{"compound": "gas-phase dissociative electron attachment e⁻ + Ni(MeCp)(allyl) → Ni(allyl)⁻ + MeCp", "method": "r2SCAN-D4//ωB97X-D3(BJ)", "remark": "not checked against measurements", "minimum energy thermochemically required for the reaction at 0 K [eV]": 3.35}
{"compound": "aqueous cleavage of the Zn-O bond of Zn(OH)(H2O)2-OSn(OH)3 (a cluster model of an oxide of In, Ga, Zn or Sn, such as IGZO or ITO) by acid hydrolysis with H3O⁺", "system": "3 further explicit waters, etchant at 1 mol/L, hydrolysis", "method": "r2SCAN-D4/SMD//B3LYP-D4", "remark": "this method missed its lab check; a structure keeps a stray imaginary mode; the metal has fewer neighbors than in many solids, so may react far more easily than its film; the metal may hold too few waters; ωB97M-V's barriers on metals are below measured ones; forms with a further bridge, which can be much lower, were left out", "Gibbs free energy barrier at 25 °C (largest rise from the reactants or any preceding minimum) [kJ mol⁻¹]": 31.2, "log10 of the Eyring rate constant per bond (s⁻¹) at 25 °C and 1 M etchant": 7.3}
{"compound": "a free-standing (100) film of 6 cation layers cut from non-polar orthorhombic (Pbcn) Hf0.5Zr0.5O2", "system": "indexed on a 4.9 × 5.7 × 5.2 Å cell, Hf and Zr in alternate planes, in-plane lattice relaxed, with areas as cut, bare", "method": "r2SCAN+rVV10", "remark": "not checked against measurements; the k-mesh can miss a band edge", "mean electron affinity χ of the two faces, referenced to the bulk conduction band minimum [eV]": 2.96}
{"compound": "rutile TiO2 with 2 La for Ti and 2 Cl for O in 8 formula units", "system": "lowest arrangement found, stress-free, space group P1, the ideal rutile cell's axes a ≤ b", "method": "r2SCAN+rVV10", "remark": "not checked against measurements; the rutile cell is probably only metastable; the rutile cell is partly reconstructed; undoped rutile TiO2 comes out much too soft; includes local shifts around the defects", "mean polar off-centring of titanium along the a axis [Å]": 0.076, "b component of the average Ti polar displacement [Å]": 0.076, "mean polar off-centring of titanium along the c axis [Å]": 0.096, "ionic contribution to the polarization based on formal charges [μC cm⁻²]": 17.4}
{"compound": "SiOCN (amorphous, 11 at% H, model formula Si40O40N18C10H14)", "system": "reaction Si-C + HF → Si-F + H-C of one molecule with one Si-C bond, at one 1.84 Å bond picked for a low transition state, with the attacked Si bonded to 2 O, 1 N and 1 C, and the leaving C to 4 Si at angles of 96°, 103° and 119° to the bond", "method": "r2SCAN+rVV10", "remark": "the glass is a bond-switching model; the highest of 2 saddles; the H passes by way of another atom; a higher saddle may lie on the way", "calculated supercell bandgap at the Γ point in the transition state [eV]": 3.32}
{"compound": "H_i near the Al2O3/Al0.25Ga0.75N(0001) interface", "system": "1.2 Å into the amorphous Al2O3 from interface 1, the Ga face, (0001), of Al0.25Ga0.75N against Al2O3, bonded to 1 O at charge +1, bonded to 1 Al at charge -1, Fermi level at the VBM of Al0.25Ga0.75N, against H2 molecules", "method": "HISS", "remark": "one site in one model; the H stays a proton, with its electrons on the stack's own atoms; not checked against measurements", "ΔHf (q = 0) [eV]": 1.57}
{"compound": "H/4H-SiC(0001) (one H on every first-layer Si)", "system": "reaction Mo(CO)6 → Mo(CO)5* + CO, 0.98 nm² cell, gas at 10 Pa", "method": "transition-state theory on ωB97M-V//r2SCAN+rVV10", "remark": "r2SCAN+rVV10 missed its lab check on sticking probabilities; on the hexagonally stacked one of this polytype's two terraces; the saddle may be that of another motion", "activation energy of the reaction from the adsorbed state, from the local Arrhenius slope at 250 °C [eV]": 1.40, "log10 of the rate constant from the adsorbed state in s⁻¹ at 250 °C": 0.4, "decadic logarithm of the reverse reaction rate constant, k in s⁻¹, at 250 °C": 6.2, "log10 of the probability of reaction per gas-surface collision at 250 °C": -13.5}
{"compound": "amorphous Al2O3 with a surface fluorine density of 7.2 nm⁻²", "system": "Cl atom (bonded to Ti; Cl-Ti 2.25 Å) of intact adsorbed TiCl4, coverage 0.90 per nm²", "method": "r2SCAN ΔSCF on r2SCAN+rVV10 geometries", "remark": "its lab check passed, but had no case like this; one small patch, and a learned potential made the glass; the surface is metastable, as it has a lower form; partly dissociated, with a bond stretched by over 18%; a bond of the surface opens", "EB(Cl 2p3/2) (adsorbate-free surface E_vac = 0, calibrated to one experimental line) [eV]": 204.76}